Calculated properties

[HSE06+SOC] Si1−xGex (x = 0.03125)/Si1−xGex (x = 0.125) heterostructure on Si0.5Ge0.5(110): electron barrier from Si0.96875Ge0.03125 into Si0.875Ge0.125 = 0.0485 eV, hole barrier from Si0.96875Ge0.03125 into Si0.875Ge0.125 = -0.0469 eV, calculated band gap of Si0.96875Ge0.03125 = 0.977 eV, calculated band gap of Si0.875Ge0.125 = 0.979 eV
[r2SCAN+rVV10] ZrO2(101) (tetragonal zirconia type) with a Tl(0001) overlayer: interfacial distance = 2.60 Å
[r2SCAN+rVV10 with HSE06 band edges] ZrAl3(001) on Na2Se(111) (remark: this method failed a lab check: a barrier's change between two metals on one substrate): n-SBH = 0.568 eV, p-SBH = 2.38 eV
[r2SCAN+rVV10] MgS(100)/AgBr(100) stack: work of separation W_sep = 0.435 J/m², minimum atom–atom distance between film and substrate = 2.70 Å, interface dipole barrier = -1.03 eV